First-principles data

Crystal; Space group; System; Method; Remark; Isotropic ²⁹Si hyperfine coupling a [MHz]; Axial ²⁹Si hyperfine coupling b (A∥ = a + 2b) [MHz]
4H-CSi; -; B_{Si}-Mg_{Si} pair, 4H polytype, charge +1, spin 1, on the quasi-cubic site of Si and the quasi-cubic site of Si, about C1 symmetry, nucleus: Si with 4 C at 1.85 to 1.88 Å, 1.85 Å from the atom with the most spin; HSE; the isotropic part lacks core polarization; 14.3; 0.23
diamond cubic Si; Fd-3m; point defect Bi_{Si}, charge 0, spin 1/2, about Td symmetry, nucleus: Si with 4 Si at 2.35 to 2.36 Å, 5.78 Å from the atom with the most spin, mean of 12 alike; DD-PBE0 on HSE06 geometries; "the cell is far too small for this state; the isotropic part lacks core polarization"; -19.3; -0.13